DFT results

At the GGA-PBEsol level, cubic LaScNi4 (space group F-43m) shows a volume of 15 Å³ per atom.
According to r²SCAN, orthorhombic PbTiGeO5 (space group Aem2) has an energy of formation of -2.2 eV per atom.
At the r²SCAN level, Cs2Li3GaO4 (space group Ibam) shows a net moment of 0.0 μB per atom.
According to HSEsol, monoclinic K2PdICl4 (space group P21/c) has an energy of formation of -1.3 eV per atom.